AMSET without the carriers' screening of phonons (r²SCAN's bands fitted to HSE06's, with spin-orbit coupling) gives SrGe2As2 (P42mc) (temperature: 300, bands: hse06, carriers: holes, doping: 19) an AMSET-calculated hole mobility μ$_h$ at 300 K of 128 cm²/Vs, a hole mobility μ$_h$ at 300 K along the second-highest-mobility axis (AMSET) of 131 cm²/Vs, a relative contribution of polar optical phonons to hole scattering in the pure crystal at 300 K of 100 %, a polar optical phonon scattering rate of holes in the pure crystal at 300 K of 49.2 per ps, a μ$_p$ from AMSET at 300 K and 10¹⁹ holes/cm³ of 102 cm²/Vs and an AMSET electrical conductivity at 300 K for a hole concentration of 10¹⁹ cm⁻³ of 163 S/cm.